Simulation summary

Q: What does LAK on r²SCAN geometries give for an In atom (bonded to 5 O; 3.78 Å from the defect) at an O vacancy (charge 0; the missing O was bonded to 1 In and 2 Zn; nearest metals Zn at 1.9 Å, In at 1.9 Å, Zn at 2.3 Å, Ga at 2.8 Å and Ga at 3.0 Å) in InGaZnO4 with an amorphous structure (remark: such values missed their lab check, which had only other elements; a learned potential made the glass)?
A: The indium-115 quadrupolar coupling C_Q is 213 MHz.